cubic K₂TiF₆ [Fm-3m]; DFT-HSE06; calculated band-gap energy 7.32 eV
rhombohedral InAl₃BN₅ [R3m]; DFT-HSE06; calculated band-gap energy 2.42 eV
tetragonal TaNi₆Sn [P4/mmm], constrained to the TaPt₆Sn lattice; r2SCAN+rVV10; calculated band-gap energy 0.00 eV
cubic YScF₆ [Fm-3m]; M06; calculated band-gap energy 8.45 eV
orthorhombic ordered Ba₀.₂₅Sr₀.₂₅Ca₀.₅I₂ [Immm]; revTPSS; calculated band-gap energy 3.66 eV
tetragonal Fe₄Ir [I4/m], +1% axial strain in the [110] direction; DFT-HSE06; calculated band-gap energy 0.00 eV
rhombohedral SnB₂TiSe₆ [R-3]; DFT-HSE06; calculated band-gap energy 0.92 eV
monoclinic Si₂Ge₃C [Cm]; DFT-HSE06; calculated band-gap energy 0.00 eV